According to DFT-HSE06, a Na interstitial defect in 2H-MoTe$_{2}$ (space group P6$_{3}$/mmc, hexagonal) has a distance from the Na atom to its nearest neighbour, Te (charge +1) of 2.85 Å and a distance from the Na atom to its nearest neighbour, Te (charge 0) of 2.84 Å.